Calculated properties

| compound | method | remark | result |
|---|---|---|---|
| WN (0001)/In2Si2O7 (110) stack | r²SCAN+rVV10 | this method failed a lab check: work of separation | work of separation 2.32 J/m² |
| In0.875Al0.0625Ga0.0625Sb/In0.5625Al0.3125Ga0.125Sb on In0.9375Ga0.0625Sb(001) | HSE06+SOC | - | electron barrier from the first layer into the second 0.232 eV; hole barrier from the first layer into the second 0.035 eV; computed first layer's gap 0.138 eV; computed second layer's gap 0.404 eV |
| Ba0.5Pb0.5SnO3/BaTiO3 on KTaO3(001) | a dielectric-dependent hybrid+SOC | - | hole barrier from the first layer into the second 0.033 eV; computed first layer's gap 3.159 eV; computed second layer's gap 3.197 eV |
| La0.5Y0.5Sc0.5In0.5O3/SrHfO3 on SrHfO3(001) | a dielectric-dependent hybrid+SOC | - | hole barrier from the first layer into the second 0.492 eV; computed first layer's gap 6.233 eV; computed second layer's gap 6.437 eV |
| La (111) bonded to CaF2 (110) | r²SCAN+rVV10 with HSE06 band edges | - | electron barrier 2.23 eV |
| Rh(001) on ZrO2(−111) (baddeleyite structure) | r²SCAN+rVV10 | - | spacing 1.52 Å |
| Pb3Ru on amorphous Al2O3 | r²SCAN with HSE06 band edges | a learned potential made the glass; doubtful | hole barrier 4.25 eV |
| RuSb/4H-SiC (000-1) interface | r²SCAN with HSE06 band edges | this method failed its lab check | electron barrier 1.55 eV; hole barrier 1.59 eV |